Task: estimate the r2SCAN meta-GGA result for WMo2Ni3Pd3 (Pbcm).
Answer: net moment 0.00 μB/atom

Q: What does r2SCAN meta-GGA give for orthorhombic NiRu$_{7}$B$_{16}$ (Imm2)?
A: The net moment is 0.00 μB/atom.

Task: estimate the r2SCAN meta-GGA result for orthorhombic Pt$_{3}$Sc$_{2}$Te$_{3}$ (Imm2).
Answer: net moment 0.00 μB/atom

Q: What does r2SCAN meta-GGA give for trigonal OsC$_{3}$O$_{3}$Cl$_{2}$ (P3$_{1}$)?
A: The net moment is 0.00 μB/atom.

Q: What does r2SCAN meta-GGA give for CrB-type YCo?
A: The net moment is 0.00 μB/atom.
In experiments on YCo (amorphous), the saturation moment per atom is 0.3 μB (film, 4.2 K).

Q: What does r2SCAN meta-GGA give for hexagonal Na$_{2}$TaW$_{5}$N$_{8}$ (P$\bar{6}$m2)?
A: The net moment is 0.00 μB/atom.

Task: estimate the r2SCAN+rVV10 result for orthorhombic ScInSe$_{3}$ (Cmc2$_{1}$).
Answer: net moment 0.00 μB/atom

Task: estimate the r2SCAN meta-GGA result for hexagonal Ti$_{2}$Mo$_{2}$ZnC$_{3}$ (P6$_{3}$/mmc).
Answer: net moment 0.00 μB/atom

Task: estimate the r2SCAN meta-GGA result for rhombohedral Ti$_{3}$Fe$_{3}$Al$_{2}$ (R$\bar{3}$m).
Answer: net moment 0.43 μB/atom

Q: What does r2SCAN+U give for monoclinic La$_{7}$Cu$_{16}$TaO$_{32}$ (P2) (remark: the magnetic order is undecided)?
A: The net moment is 0.18 μB/atom.

Q: What does r2SCAN meta-GGA give for orthorhombic AgBiS (Pnma)?
A: The net moment is 0.00 μB/atom.

Q: What does r2SCAN+rVV10 give for La3Sc2Sn3 (P63/mcm)?
A: The net moment is 0.34 μB/atom.

Task: estimate the r2SCAN meta-GGA result for tetragonal La$_{2}$Ru (P4$_{2}$/mnm).
Answer: net moment 0.00 μB/atom

Task: estimate the r2SCAN meta-GGA result for hexagonal VNi$_{3}$ (P6$_{3}$/mmc).
Answer: net moment 0.00 μB/atom

Task: estimate the r2SCAN meta-GGA result for orthorhombic Co$_{3}$Rh$_{2}$Pd$_{4}$ (Cmcm).
Answer: net moment 1.13 μB/atom

Task: estimate the r2SCAN meta-GGA result for Y5Ge4 (Cmce).
Answer: net moment 0.00 μB/atom